Simulation summary

Q: What does G0W0@ωB97X-D3(BJ)//ωB97X-D3(BJ) give for gaseous TaF5(CO) (name: carbonylpentafluorotantalum) (remark: not checked against measurements)?
A: The binding energy of occupied level 13 (counted from the highest, with levels of like energy grouped) is 37.5 eV and the binding energy of occupied level 14 (counted from the highest, with levels of like energy grouped) is 38.0 eV.

Q: What does harmonic transition-state theory on RPBE//rev-vdW-DF2 give for the elementary step Al(CH₂CHCH₂)(CH₃)* + * → Al(CH₂CHCH₂)* + CH₃* on Al-terminated NiAl(100)?
A: The log10 of the forward rate constant in s⁻¹ (200 °C) is 6.9, the log10 of the forward rate constant in s⁻¹ (300 °C) is 7.8, the log10 of the forward rate constant in s⁻¹ (400 °C) is 8.4 and the log10 of the backward rate constant in s⁻¹ (300 °C, per site at unit coverages) is 5.8.